{"compound": "Pb4S2SeTe", "space_group": "C2/m", "system": "(100) surface, 7.0 Å film", "method": "r2SCAN", "mean distance to the closest neighbouring atom [Å]": 2.769, "height difference between the highest and lowest nuclei in the film [Å]": 6.421, "separation of the closest pair of atoms [Å]": 2.535}
{"compound": "Mn2Ga2S5 (manganese gallium sulfide)", "space_group": "#164", "system": "neutral sulfur vacancy (6-fold site), 36-atom cell, chemical potentials of the pure elements", "method": "r²SCAN+rVV10", "remark": "not the ground state", "E_f [eV]": 3.9}
{"compound": "Cs2KVCl6 (cesium potassium vanadium chloride)", "space_group": "#225", "system": "chromium replacing vanadium, 1 out of 4", "method": "PBEsol", "a-axis lattice constant [Å]": 10.58, "average of the 6 shortest interatomic distances from the doping site [Å]": 2.330, "lattice volume change on a per-atom basis [%]": -0.331}
{"compound": "Gd2CuPtAl8Ge4", "space_group": "#12", "method": "r2SCAN", "cell volume per atom [Å3/atom]": 19}